DD-r2SCAN predicts that interstitial F in CaF2 in Fm-3m (net spin 1 μB at charge 0 and 0 μB at charge -1) (remark: such values missed their lab check) has an emission width at 0 K (electron capture at charge 0) of 0.83 eV and an emission width at 0 K (hole capture at charge -1) of 0.71 eV.
DD-r2SCAN predicts that a C atom occupying an O lattice site (C_O) in bixbyite indium sesquioxide in #206 (M_tot = 0 μ_B at q = +6, M_tot = 1 μ_B at q = +5) (remark: it has rearranged away from the named sites; one charge is never the lowest (negative U); an unsure charge correction; the host also self-traps holes; such values missed their lab check) has an emission width at 0 K (hole capture at charge +5) of 0.43 eV.
DD-r2SCAN predicts that Ge on Si's site next to a vacancy of Si in 4H-SiC in P63mc (on the hexagonal site of Si and the hexagonal site of Si, net spin 2 μB at charge 0 and 3 μB at charge -1, in a metastable form at charge 0) (remark: the same atoms are lower as another defect; may be a broken-symmetry spin state; the pair isn't bound at some charges; such values missed their lab check) has an emission width at 0 K (electron capture at charge 0) of 0.32 eV and an emission width at 0 K (hole capture at charge -1) of 0.32 eV.
r²SCAN gives the complex formed by an interstitial H atom and a B atom occupying an Al lattice site (Hᵢ–B_Al) in w-aluminium nitride (net spin moment: 1 μB for charge 0, 0 μB for charge -1, metastable defect configuration for charge 0) (remark: one charge is never the lowest (negative U); such values missed their lab check) an emission width at 0 K (electron capture at charge 0) of 0.58 eV and an emission width at 0 K (hole capture at charge -1) of 0.50 eV.
DD-r2SCAN predicts that a C atom occupying an O lattice site (C_O) in baddeleyite (zirconium oxide) (O site surrounded by 4 Zr atoms averaging 2.21 Å away, m_tot(q = +1) = 1 μB, m_tot(q = 0) = 0 μB, q = +1 not in its ground-state configuration) (remark: one charge is never the lowest (negative U); the host also self-traps holes; such values missed their lab check) has an emission width at 0 K (hole capture at charge 0) of 0.55 eV.
r²SCAN gives Os on Ge's site in rutile GeO2 in P42/mnm (net spin 0 μB at charge +2 and 1 μB at charge +1) (remark: such values missed their lab check) an emission width at 0 K (electron capture at charge +2) of 0.54 eV.
HSE predicts that a substitutional Co atom (Co_C) in cubic diamond (carbon) (M_tot = 1 μ_B at q = 0, M_tot = 2 μ_B at q = -1) (remark: such values missed their lab check) has an emission width at 0 K (hole capture at charge -1) of 0.25 eV.
r²SCAN gives the complex formed by a C atom occupying an O lattice site and an As atom occupying a Si lattice site (C_O–As_Si) in alpha-quartz silicon dioxide in #154 (M_tot = 1 μ_B at q = 0, M_tot = 0 μ_B at q = -1) (remark: it has rearranged away from the named sites; such values missed their lab check) an emission width at 0 K (electron capture at charge 0) of 0.63 eV and an emission width at 0 K (hole capture at charge -1) of 0.63 eV.
DD-r2SCAN gives the complex formed by an interstitial F atom and a substitutional Pt atom (Fᵢ–Pt_Si) in diamond cubic elemental silicon (net spin moment: 1 μB for charge 0, 0 μB for charge -1, metastable defect configuration for charge 0) (remark: such values missed their lab check) an emission width at 0 K (electron capture at charge 0) of 0.12 eV and an emission width at 0 K (hole capture at charge -1) of 0.10 eV.
r²SCAN predicts that a Rh atom occupying a Ga lattice site (Rh_Ga) in monoclinic gallia (on Ga bonded to 6 O at 2.00 Å on average, magnetization 1 μB per cell at charge +1 and 0 μB per cell at charge 0) (remark: such values missed their lab check) has an emission width at 0 K (electron capture at charge +1) of 0.49 eV.
r²SCAN gives the complex formed by a Ga vacancy and an Al atom occupying a Ga lattice site (V_Ga–Al_Ga) in wurtzite gallium(III) nitride (M_tot = 3 μ_B at q = 0, M_tot = 2 μ_B at q = -1) (remark: the spin is unsure; such values missed their lab check) an emission width at 0 K (electron capture at charge 0) of 0.31 eV and an emission width at 0 K (hole capture at charge -1) of 0.34 eV.
DD-r2SCAN predicts that a Mg vacancy (V_Mg) in magnesia in #225 (M_tot = 2 μ_B at q = 0, M_tot = 1 μ_B at q = -1) (remark: such values missed their lab check) has an emission width at 0 K (electron capture at charge 0) of 0.78 eV.